Simulation summary

Compound; Symmetry; Theory; Volume [A^3/atom]
InAgO; C2/c; SevenNet-0 (machine-learned potential); 20.2
CoNi; P4/nmm, no. 129; PET-OMat-S (machine-learned potential); 10.8